Calculated properties

monoclinic hafnium oxide in P2$_{1}$/c, indium–copper complex (In$_{Hf}$–Cu$_{i}$), charge -1, spin 1/2, about C1 symmetry, nucleus: O with 4 Hf at 2.12 to 2.30 Å, 2.89 Å from the atom with the most spin
functional: r2SCAN on HSE06 geometries
remark: this charge is never the stable one
quadrupole coupling eQVzz/h of ¹⁷O: -0.47 MHz
net spin on the atom (in its Voronoi cell): 0.063 electrons

monoclinic zirconia in P2$_{1}$/c, tantalum–yttrium complex (Ta$_{Zr}$–Y$_{Zr}$), charge +1, spin 1/2, about C1 symmetry, nucleus: O with 3 Zr at 2.06 to 2.16 Å, 2.69 Å from the atom with the most spin
functional: r2SCAN on HSE06 geometries
quadrupole coupling eQVzz/h of ¹⁷O: -0.66 MHz
net spin on the atom (in its Voronoi cell): 0.044 electrons